Within HSE, CsLiSnBr₄Cl₂ (space group C2) (biaxial ε∥ = -3%, (001) plane) is found to have a calculated smallest direct gap of 3.486 eV, an energy relative to the unstrained cell of 4.921 meV/atom and a mean in-plane stress, positive in tension of -0.754 GPa.

CeSnO4 (space group P4/mmm) (-3% biaxial strain in the (001) plane) was studied in rev-vdW-DF2, where its calculated smallest direct gap equals 1.082 eV.

GeBi₂Te₄ (space group R3̄m) (-1.5% [0001] uniaxial strain) was studied in HSE, where its calculated smallest direct gap equals 0.946 eV. Measurements on unstrained GeBi2Te4 (R-3m) find a band gap of 0.23 eV.

Within MN12-SX, Rb₂PbI₄ (space group C2/m) is found to have a calculated smallest direct gap of 3.421 eV.